When Sb at the Σ7 (321)[-111] symmetric tilt grain boundary in bcc Mo (0.93 nm² per solute atom) is calculated with DFT (r2SCAN) (remark: this method missed its lab check), the E_seg at the most favorable segregation site, relative to a substitutional site in bulk Mo (negative if bound) is -0.97 eV.